First-principles data

With LAK on r2SCAN geometries, we obtain for a Zn atom (bonded to 5 O; 3.72 Å from the defect) at an O vacancy holding one H (charge -1; as H on metal; the missing O was bonded to 2 In and 1 Ga; nearest metals In at 1.8 Å, Ga at 2.1 Å, In at 2.4 Å, In at 3.5 Å and Ga at 3.5 Å) in amorphous InGaZnO4 (cooled at 270 K/ps) (remark: such values missed their lab check; a learned potential made the glass; it may ionize in a larger cell; metals trap two of the electrons, and in HSE06 such forms are almost never as stable as charge +1) a ⁶⁷Zn C_Q of 16.6 MHz.